Simulation summary

Formula & Symmetry & Method & Volume [Å³/atom] \\
\hline
rhombohedral HgCdSeTe & R3m & PET-MAD-S 1.6 (machine-learned potential) & 32.3 \\